Computed values

BiTaSe₄ (space group I4₁/a) was studied in HSE03, where its computed direct band gap equals 0.883 eV.
Cr₄GaAlC₂ (space group P6̄m2) (+1% biaxial strain in (0001), no Poisson relaxation) was studied in WC, where its density of states within about 0.2 eV of the Fermi energy equals 0.891 states/eV per atom.
A two-dimensional crystal of BiSbTa₂O₄S₄ was studied in LAK (remark: doubtful), where its electron affinity χ equals 3.68 eV.
MoO₂ (space group I4₁/amd) was studied in SCAN (remark: doubtful: it includes the strain energy of another functional's geometry), where its formation enthalpy equals -1.94 eV per atom. In experiments on MoO2 (P21/c), the formation enthalpy is -588.9 kJ/mol (298 K).